Relaxed structures from a DFT study of these cases:
- the reaction Al(OiPr)2* + F* + iPrOH(g) → Al(OiPr)3* + HF(g) at the added Al atom (originally bonded to 5 F) on α-AlF3(01-12) with one added AlF3 unit
- the reaction Al(OiPr)3* → Al(OiPr)3(g) at the added Al atom (originally bonded to 5 F) on α-AlF3(01-12) with one added AlF3 unit
- the reaction Al* + 3 F* → AlF3(g) at the added Al atom (originally bonded to 5 F) on α-AlF3(01-12) with one added AlF3 unit
- the reaction Al* + 3 F* + 3 iPrOH(g) → Al(OiPr)3(g) + 3 HF(g) at the added Al atom (originally bonded to 5 F) on α-AlF3(01-12) with one added AlF3 unit
- the etch reaction AlF3(s) + 3 iPrOH(g) → Al(OiPr)3(g) + 3 HF(g) of bulk AlF3 (R-3c)
- the added Al atom (originally bonded to 5 F) carrying 2 OiPr (the surface has 2 F fewer) on α-AlF3(01-12) with one added AlF3 unit
- the added Al atom (originally bonded to 5 F) carrying 3 OiPr (the surface has 3 F fewer) on α-AlF3(01-12) with one added AlF3 unit

They can include metastable forms and reference structures, such as a clean host or a free molecule. Learned potentials proposed many of the starting structures, and made any amorphous part.

A slab (Al49C9F144H21O3), relaxed in r2SCAN+rVV10 with the first 56 atoms held:
226
Lattice="13.872 0 0 0.5614 13.8607 0 0 0 32.5" pbc="T T F"
F 6.68 0.451 6
F 13.616 0.451 6.001
F 3.353 3.916 6
F 10.285 3.914 6.001
F 6.958 7.379 6.001
F 13.898 7.383 6
F 3.633 10.847 6
F 10.57 10.849 6.001
F 1.965 0.369 7.363
F 8.901 0.369 7.363
F 3.991 1.794 7.396
F 10.927 1.794 7.397
F 5.574 3.834 7.363
F 12.509 3.834 7.362
F 0.663 5.26 7.395
F 7.6 5.259 7.396
F 2.246 7.3 7.363
F 9.181 7.299 7.362
F 4.272 8.725 7.396
F 11.207 8.725 7.395
F 5.854 10.765 7.363
F 12.791 10.765 7.363
F 0.944 12.19 7.396
F 7.88 12.19 7.396
Al 0.153 0.141 7.579
Al 7.089 0.141 7.579
Al 3.762 3.606 7.579
Al 10.697 3.606 7.58
Al 0.434 7.072 7.579
Al 7.37 7.071 7.579
Al 4.042 10.536 7.579
Al 10.978 10.537 7.579
Al 3.605 0.18 7.966
Al 10.541 0.18 7.967
Al 0.277 3.646 7.966
Al 7.214 3.645 7.967
Al 3.886 7.111 7.966
Al 10.822 7.111 7.965
Al 0.559 10.576 7.966
Al 7.494 10.576 7.966
F 6.93 1.913 8.076
F 13.866 1.913 8.076
F 2.002 3.298 8.083
F 8.938 3.297 8.086
F 3.603 5.378 8.076
F 10.539 5.378 8.075
F 5.611 6.763 8.085
F 12.546 6.763 8.082
F 7.211 8.843 8.075
F 14.147 8.843 8.077
F 2.283 10.227 8.084
F 9.219 10.228 8.083
F 3.883 12.308 8.076
F 10.819 12.308 8.077
F 5.891 13.693 8.084
F 12.827 13.693 8.084
F 11.059 3.35 9.427
F 0.815 6.831 9.403
F 7.746 6.807 9.424
F 4.419 10.252 9.418
F 11.35 10.277 9.43
F 8.041 13.736 9.424
F 4.114 3.353 9.463
F 1.073 13.778 9.465
F 3.296 0.613 9.604
F 10.252 0.605 9.624
F 13.845 4.023 9.608
F 6.925 4.067 9.621
F 3.563 7.522 9.615
F 10.493 7.545 9.609
F 7.18 10.999 9.617
F 14.113 10.958 9.62
F 4.571 12.386 10.836
F 5.474 0.594 10.853
F 7.631 2.016 10.902
F 9.066 4.083 10.932
F 4.269 5.466 10.925
F 11.198 5.499 10.882
F 5.726 7.524 10.86
F 12.653 7.58 10.87
F 0.949 8.939 10.935
F 7.874 8.95 10.892
F 2.406 10.972 10.885
F 9.34 11.004 10.891
F 11.499 12.419 10.898
F 12.404 0.616 10.957
F 2.131 4.058 10.963
Al 7.218 0.28 11.141
F 0.673 2.014 11.058
Al 10.814 3.751 11.147
Al 0.535 7.212 11.117
Al 7.472 7.207 11.137
Al 4.157 10.66 11.131
Al 11.095 10.683 11.147
Al 0.284 0.251 11.239
Al 3.889 3.722 11.231
Al 3.758 0.255 11.312
Al 0.395 3.77 11.331
Al 4.011 7.195 11.344
Al 10.942 7.23 11.34
Al 10.688 0.292 11.369
Al 7.35 3.744 11.368
Al 0.689 10.664 11.368
Al 7.626 10.68 11.355
F 13.959 5.539 11.47
F 3.503 2 11.635
F 10.412 2.056 11.626
F 5.623 3.382 11.6
F 12.518 3.419 11.584
F 7.09 5.51 11.621
F 2.251 6.871 11.599
F 9.189 6.897 11.613
F 3.769 8.964 11.608
F 10.681 8.989 11.617
F 5.873 10.349 11.619
F 12.803 10.334 11.631
F 7.381 12.443 11.621
F 14.298 12.395 11.579
F 2.587 13.757 11.584
F 9.491 13.815 11.617
F 6.9 0.742 12.892
F 10.59 4.228 12.904
F 14.088 7.549 12.886
F 7.147 7.675 12.877
F 3.844 11.13 12.876
F 10.787 11.156 12.889
F 0.031 0.471 12.991
F 3.718 4.134 12.981
F 4.791 13.752 13.001
F 11.037 0.023 13.096
F 7.708 3.487 13.106
F 0.646 3.833 13.054
F 4.425 6.962 13.054
F 11.313 6.965 13.064
F 1.071 10.427 13.107
F 8.005 10.41 13.084
F 2.192 0.626 14.231
F 4.373 2.051 14.289
F 2.361 7.565 14.323
F 11.225 2.184 14.422
F 7.855 5.624 14.437
F 9.287 7.612 14.415
F 4.528 9.064 14.431
F 11.456 9.099 14.415
F 5.987 11.03 14.438
F 8.137 12.546 14.434
Al 7.305 0.425 14.541
F 9.048 0.645 14.46
Al 0.634 7.323 14.542
Al 7.543 7.354 14.525
Al 4.245 10.8 14.522
Al 11.184 10.84 14.54
F 12.931 11.046 14.481
F 13.87 2.147 14.647
Al 10.912 3.907 14.57
F 5.74 4.099 14.618
Al 3.901 0.378 14.74
F 2.232 3.229 14.698
F 1.25 12.497 14.651
Al 0.446 0.425 14.791
Al 3.98 3.775 14.775
F 12.644 4.246 14.753
F 0.939 5.604 14.827
Al 10.836 0.422 14.922
Al 0.535 3.809 14.873
Al 4.108 7.294 14.868
Al 11.043 7.363 14.888
Al 7.755 10.795 14.92
Al 7.498 3.869 14.951
F 3.736 5.54 15.03
Al 0.824 10.768 14.962
F 5.67 0.08 15.142
F 12.58 0.069 15.135
F 9.293 3.528 15.081
F 10.679 5.575 15.112
F 5.921 7.013 15.117
F 12.842 7.028 15.066
F 0.508 8.957 15.108
F 7.42 8.996 15.145
F 2.642 10.467 15.148
F 9.553 10.495 15.11
F 4.135 12.472 15.124
F 7.181 2.056 15.185
F 11.039 12.475 15.165
F 3.493 0.911 16.363
O 0.991 0.818 16.505
F 10.543 0.87 16.51
O 3.675 3.4 16.54
F 3.767 7.69 16.458
F 10.797 7.752 16.492
F 7.468 11.206 16.509
O 0.853 3.567 16.64
F 7.421 4.297 16.566
F 0.494 10.937 16.592
Al 2.222 2.233 16.937
H 5.327 4.514 17.033
H 0.563 12.95 17.019
H 12.329 2.656 17.143
H 11.891 4.399 17.096
H 13.554 6.062 17.186
H 2.964 12.53 17.341
H 5.799 2.136 17.522
C 1.156 13.691 17.548
C 12.449 3.624 17.631
C 4.59 3.92 17.573
C 13.916 4.015 17.778
C 14.076 5.51 17.972
H 3.428 5.683 17.979
H 1.253 5.798 17.993
H 12.661 0.847 18.145
C 2.361 12.983 18.127
C 5.313 2.779 18.256
C 3.849 4.836 18.52
C 13.577 0.464 18.593
F 2.29 2.141 18.597
H 0.465 3.494 18.637
H 11.989 3.544 18.617
H 2.986 13.656 18.715
H 2.006 12.179 18.773
H 4.631 2.182 18.861
H 6.093 3.188 18.9
H 13.618 5.806 18.917
H 0.22 1.253 19.14
H 3.066 4.302 19.06
H 4.555 5.234 19.251
H 13.85 13.552 19.308

A slab (Al49C9F144H21O3), relaxed in r2SCAN+rVV10 with the first 56 atoms held:
226
Lattice="13.872 0 0 0.5614 13.8607 0 0 0 32.5" pbc="T T F"
F 6.68 0.451 6
F 13.616 0.451 6.001
F 3.353 3.916 6
F 10.285 3.914 6.001
F 6.958 7.379 6.001
F 13.898 7.383 6
F 3.633 10.847 6
F 10.57 10.849 6.001
F 1.965 0.369 7.363
F 8.901 0.369 7.363
F 3.991 1.794 7.396
F 10.927 1.794 7.397
F 5.574 3.834 7.363
F 12.509 3.834 7.362
F 0.663 5.26 7.395
F 7.6 5.259 7.396
F 2.246 7.3 7.363
F 9.181 7.299 7.362
F 4.272 8.725 7.396
F 11.207 8.725 7.395
F 5.854 10.765 7.363
F 12.791 10.765 7.363
F 0.944 12.19 7.396
F 7.88 12.19 7.396
Al 0.153 0.141 7.579
Al 7.089 0.141 7.579
Al 3.762 3.606 7.579
Al 10.697 3.606 7.58
Al 0.434 7.072 7.579
Al 7.37 7.071 7.579
Al 4.042 10.536 7.579
Al 10.978 10.537 7.579
Al 3.605 0.18 7.966
Al 10.541 0.18 7.967
Al 0.277 3.646 7.966
Al 7.214 3.645 7.967
Al 3.886 7.111 7.966
Al 10.822 7.111 7.965
Al 0.559 10.576 7.966
Al 7.494 10.576 7.966
F 6.93 1.913 8.076
F 13.866 1.913 8.076
F 2.002 3.298 8.083
F 8.938 3.297 8.086
F 3.603 5.378 8.076
F 10.539 5.378 8.075
F 5.611 6.763 8.085
F 12.546 6.763 8.082
F 7.211 8.843 8.075
F 14.147 8.843 8.077
F 2.283 10.227 8.084
F 9.219 10.228 8.083
F 3.883 12.308 8.076
F 10.819 12.308 8.077
F 5.891 13.693 8.084
F 12.827 13.693 8.084
F 11.059 3.35 9.428
F 0.814 6.831 9.403
F 7.746 6.806 9.424
F 4.42 10.252 9.418
F 11.35 10.277 9.43
F 8.041 13.735 9.424
F 4.114 3.353 9.463
F 1.073 13.778 9.465
F 3.295 0.613 9.604
F 10.252 0.605 9.624
F 13.845 4.022 9.609
F 6.926 4.067 9.621
F 3.564 7.522 9.614
F 10.493 7.544 9.609
F 7.18 10.999 9.617
F 14.112 10.958 9.62
F 4.571 12.385 10.835
F 5.473 0.593 10.852
F 7.631 2.016 10.902
F 9.066 4.083 10.933
F 4.269 5.466 10.925
F 11.198 5.499 10.884
F 5.726 7.524 10.861
F 12.652 7.58 10.87
F 0.949 8.938 10.936
F 7.873 8.95 10.892
F 2.405 10.972 10.885
F 9.34 11.004 10.891
F 11.499 12.418 10.898
F 12.404 0.615 10.957
F 2.131 4.057 10.963
Al 7.218 0.279 11.142
F 0.673 2.013 11.06
Al 10.814 3.751 11.148
Al 0.535 7.212 11.117
Al 7.471 7.207 11.138
Al 4.157 10.66 11.131
Al 11.095 10.683 11.147
Al 0.284 0.251 11.239
Al 3.889 3.722 11.231
Al 3.757 0.255 11.312
Al 0.395 3.77 11.331
Al 4.011 7.195 11.344
Al 10.942 7.23 11.34
Al 10.688 0.292 11.369
Al 7.35 3.744 11.368
Al 0.689 10.664 11.368
Al 7.626 10.679 11.355
F 13.959 5.539 11.469
F 3.503 2 11.634
F 10.412 2.056 11.627
F 5.623 3.382 11.6
F 12.518 3.419 11.585
F 7.089 5.51 11.622
F 2.251 6.871 11.598
F 9.188 6.897 11.613
F 3.769 8.964 11.609
F 10.681 8.989 11.617
F 5.873 10.349 11.62
F 12.803 10.334 11.631
F 7.381 12.442 11.622
F 14.297 12.394 11.578
F 2.587 13.756 11.585
F 9.49 13.815 11.618
F 6.898 0.742 12.892
F 10.589 4.227 12.905
F 14.087 7.547 12.886
F 7.147 7.675 12.877
F 3.843 11.13 12.876
F 10.788 11.155 12.889
F 0.03 0.469 12.992
F 3.717 4.134 12.98
F 4.79 13.753 13
F 11.037 0.024 13.096
F 7.707 3.486 13.106
F 0.647 3.835 13.054
F 4.425 6.961 13.053
F 11.311 6.966 13.065
F 1.072 10.427 13.107
F 8.006 10.409 13.084
F 2.191 0.625 14.232
F 4.372 2.051 14.289
F 2.36 7.564 14.319
F 11.224 2.184 14.424
F 7.853 5.623 14.438
F 9.286 7.611 14.417
F 4.527 9.063 14.428
F 11.455 9.099 14.416
F 5.987 11.03 14.437
F 8.136 12.545 14.433
Al 7.305 0.424 14.54
F 9.047 0.645 14.457
Al 0.633 7.322 14.542
Al 7.542 7.353 14.526
Al 4.245 10.8 14.521
Al 11.184 10.84 14.54
F 12.931 11.045 14.482
F 13.87 2.146 14.645
Al 10.912 3.907 14.571
F 5.74 4.098 14.619
Al 3.9 0.378 14.74
F 2.232 3.23 14.697
F 12.645 4.247 14.75
F 1.249 12.497 14.653
Al 0.445 0.424 14.792
Al 3.979 3.775 14.775
F 0.939 5.604 14.832
Al 10.834 0.421 14.921
Al 0.535 3.808 14.873
Al 4.107 7.295 14.866
Al 11.043 7.363 14.889
Al 7.755 10.794 14.92
Al 7.497 3.867 14.953
F 3.735 5.54 15.03
Al 0.825 10.767 14.962
F 5.669 0.08 15.142
F 12.579 0.07 15.137
F 9.293 3.529 15.083
F 10.68 5.575 15.113
F 5.919 7.013 15.117
F 12.842 7.029 15.066
F 0.509 8.956 15.108
F 7.418 8.996 15.146
F 2.642 10.467 15.147
F 9.553 10.495 15.111
F 4.136 12.472 15.123
F 7.181 2.055 15.186
F 11.039 12.475 15.164
F 3.491 0.911 16.362
O 0.989 0.816 16.507
F 10.538 0.867 16.509
O 3.673 3.4 16.539
F 3.763 7.693 16.455
F 10.795 7.755 16.493
F 7.469 11.204 16.51
O 0.85 3.563 16.64
F 7.418 4.295 16.567
F 0.495 10.934 16.593
Al 2.221 2.232 16.937
H 5.314 4.53 17.034
H 0.565 12.945 17.019
H 12.332 2.617 17.091
H 11.865 4.354 17.086
H 13.523 6.033 17.188
H 2.967 12.523 17.327
H 5.802 2.159 17.538
C 1.161 13.685 17.547
C 12.432 3.573 17.604
C 4.579 3.933 17.574
C 13.892 3.986 17.773
C 14.027 5.48 17.984
H 3.394 5.685 17.962
H 1.2 5.781 18.038
C 2.37 12.975 18.117
H 12.671 0.841 18.162
C 5.307 2.802 18.267
C 3.824 4.848 18.512
C 13.588 0.45 18.602
F 2.29 2.138 18.597
H 0.439 3.461 18.631
H 11.966 3.459 18.583
H 2.998 13.646 18.703
H 2.018 12.169 18.763
H 4.626 2.203 18.871
H 6.081 3.22 18.912
H 13.538 5.762 18.918
H 3.048 4.308 19.054
H 0.236 1.231 19.156
H 4.524 5.261 19.241
H 13.861 13.531 19.31

A slab (Al49C9F144H21O3), relaxed in r2SCAN+rVV10 with the first 56 atoms held:
226
Lattice="13.872 0 0 0.5614 13.8607 0 0 0 32.5" pbc="T T F"
F 6.68 0.451 6
F 13.616 0.451 6.001
F 3.353 3.916 6
F 10.285 3.914 6.001
F 6.958 7.379 6.001
F 13.898 7.383 6
F 3.633 10.847 6
F 10.57 10.849 6.001
F 1.965 0.369 7.363
F 8.901 0.369 7.363
F 3.991 1.794 7.396
F 10.927 1.794 7.397
F 5.574 3.834 7.363
F 12.509 3.834 7.362
F 0.663 5.26 7.395
F 7.6 5.259 7.396
F 2.246 7.3 7.363
F 9.181 7.299 7.362
F 4.272 8.725 7.396
F 11.207 8.725 7.395
F 5.854 10.765 7.363
F 12.791 10.765 7.363
F 0.944 12.19 7.396
F 7.88 12.19 7.396
Al 0.153 0.141 7.579
Al 7.089 0.141 7.579
Al 3.762 3.606 7.579
Al 10.697 3.606 7.58
Al 0.434 7.072 7.579
Al 7.37 7.071 7.579
Al 4.042 10.536 7.579
Al 10.978 10.537 7.579
Al 3.605 0.18 7.966
Al 10.541 0.18 7.967
Al 0.277 3.646 7.966
Al 7.214 3.645 7.967
Al 3.886 7.111 7.966
Al 10.822 7.111 7.965
Al 0.559 10.576 7.966
Al 7.494 10.576 7.966
F 6.93 1.913 8.076
F 13.866 1.913 8.076
F 2.002 3.298 8.083
F 8.938 3.297 8.086
F 3.603 5.378 8.076
F 10.539 5.378 8.075
F 5.611 6.763 8.085
F 12.546 6.763 8.082
F 7.211 8.843 8.075
F 14.147 8.843 8.077
F 2.283 10.227 8.084
F 9.219 10.228 8.083
F 3.883 12.308 8.076
F 10.819 12.308 8.077
F 5.891 13.693 8.084
F 12.827 13.693 8.084
F 11.058 3.352 9.429
F 0.811 6.839 9.406
F 7.746 6.805 9.423
F 4.423 10.249 9.409
F 11.348 10.277 9.431
F 8.044 13.733 9.421
F 4.106 3.353 9.464
F 1.078 13.783 9.46
F 3.297 0.61 9.607
F 10.251 0.606 9.623
F 13.861 4.008 9.617
F 6.933 4.067 9.622
F 3.557 7.521 9.611
F 10.494 7.544 9.61
F 7.181 10.999 9.617
F 14.107 10.951 9.621
F 5.475 0.591 10.846
F 4.57 12.385 10.836
F 12.405 0.618 10.942
F 7.64 2.015 10.898
F 9.07 4.085 10.943
F 4.267 5.461 10.916
F 11.198 5.499 10.888
F 5.724 7.518 10.856
F 12.651 7.589 10.88
F 7.87 8.947 10.892
F 2.399 10.966 10.868
F 9.338 11.003 10.894
F 11.499 12.418 10.898
F 2.128 4.061 11.004
F 0.946 8.938 10.954
Al 7.219 0.278 11.137
F 0.677 2.02 11.089
Al 0.531 7.214 11.125
Al 7.469 7.204 11.136
Al 4.153 10.656 11.115
Al 11.093 10.683 11.149
Al 0.285 0.254 11.225
Al 3.893 3.719 11.233
Al 10.816 3.751 11.151
Al 3.76 0.256 11.321
Al 4.006 7.189 11.334
Al 10.94 7.232 11.342
Al 10.69 0.292 11.368
Al 7.354 3.741 11.372
Al 0.391 3.777 11.359
Al 0.687 10.666 11.372
Al 7.623 10.677 11.354
F 13.945 5.544 11.456
F 3.504 2.001 11.634
F 10.413 2.055 11.629
F 5.629 3.374 11.593
F 12.516 3.413 11.584
F 7.089 5.507 11.624
F 2.247 6.867 11.597
F 9.186 6.896 11.612
F 3.767 8.958 11.594
F 10.676 8.991 11.618
F 5.87 10.347 11.614
F 12.8 10.337 11.635
F 7.382 12.44 11.622
F 14.299 12.398 11.57
F 2.583 13.758 11.586
F 9.494 13.812 11.617
F 3.826 11.115 12.844
F 6.897 0.747 12.878
F 10.606 4.228 12.916
F 14.087 7.529 12.908
F 7.139 7.669 12.877
F 10.789 11.157 12.894
F 13.883 0.471 12.975
F 3.745 4.125 12.98
F 4.414 6.945 13.041
F 4.787 13.784 13.008
F 11.06 0.021 13.093
F 7.714 3.49 13.113
F 0.583 3.899 13.101
F 11.31 6.968 13.066
F 1.058 10.435 13.116
F 8.002 10.398 13.084
F 2.19 0.654 14.236
F 2.343 7.555 14.327
F 9.05 0.644 14.415
F 4.35 2.047 14.366
F 11.208 2.183 14.413
F 9.278 7.618 14.393
F 4.526 9.046 14.369
F 11.444 9.104 14.414
F 5.978 11.013 14.428
F 8.152 12.534 14.413
Al 7.314 0.415 14.52
F 7.856 5.622 14.474
Al 7.538 7.352 14.525
Al 4.235 10.773 14.479
Al 11.179 10.843 14.546
F 12.93 11.041 14.517
F 13.864 2.148 14.628
Al 10.899 3.906 14.585
F 5.736 4.107 14.595
Al 0.617 7.33 14.575
F 1.263 12.517 14.623
Al 0.44 0.428 14.74
F 2.237 3.279 14.681
Al 3.894 0.365 14.791
Al 3.985 3.782 14.779
Al 4.102 7.296 14.842
Al 10.836 0.422 14.918
Al 0.541 3.796 14.941
F 12.621 4.205 14.902
F 0.907 5.614 14.943
Al 11.027 7.37 14.886
Al 7.748 10.794 14.914
Al 7.481 3.858 14.965
F 3.716 5.545 15.013
Al 0.831 10.792 14.983
F 4.093 12.443 15.021
F 5.687 0.043 15.109
F 9.282 3.538 15.115
F 10.671 5.581 15.107
F 5.911 7.009 15.102
F 12.821 7.05 15.081
F 2.643 10.44 15.13
F 9.547 10.5 15.123
F 12.592 0.09 15.164
F 7.177 2.041 15.18
F 0.509 8.971 15.152
F 7.417 8.994 15.156
F 11.04 12.481 15.157
F 1.031 0.86 16.381
F 3.792 7.729 16.429
O 3.532 0.758 16.525
F 10.479 0.867 16.49
F 10.756 7.76 16.486
F 7.432 11.232 16.495
O 3.733 3.417 16.568
F 7.336 4.261 16.581
F 0.562 11.061 16.606
O 0.916 3.46 16.692
Al 2.356 2.178 16.984
H 12.107 2.802 16.968
H 4.971 5.009 16.985
H 12.735 5.369 17.001
H 5.087 12.865 16.965
H 2.625 12.43 17.231
H 2.601 5.692 17.399
C 4.462 13.565 17.52
C 4.298 4.369 17.558
C 12.749 2.715 17.848
C 13.887 3.713 17.831
C 13.415 5.153 17.826
H 0.384 5.845 17.788
H 13.11 1.689 17.886
C 3.236 12.842 18.033
H 5.877 3.028 18.139
H 5.612 0.815 18.217
C 3.199 5.208 18.167
C 4.761 0.269 18.624
F 2.242 2.051 18.639
C 5.113 3.648 18.601
H 2.613 13.502 18.637
H 12.12 2.887 18.723
H 0.63 3.55 18.715
H 12.867 5.35 18.749
H 3.562 12.013 18.665
H 2.56 4.599 18.808
H 3.647 5.995 18.776
H 4.476 3.047 19.248
H 5.624 4.393 19.214
H 5.71 13.294 19.209
H 4.192 0.92 19.283
